formula & space group & case & theory & theoretical bandgap [eV] \\
\hline
C2H6N10S2 & P-1 & +1% biaxial strain in the (001) plane, other dimensions held & HLE16 & 2.5 \\
orthorhombic GaSeS & Pmna, No. 53 & - & HSE06 & 2.3 \\
orthorhombic RuCu3Al8 & C222, No. 21 & +2.4% biaxial strain parallel to (010) & r²SCAN & 0.0 \\
trigonal SrMgAg2In2 & P-3m1, No. 164 & under biaxial strain of +1% in the (0001) plane, other dimensions fixed & HSE12s & 0.0 \\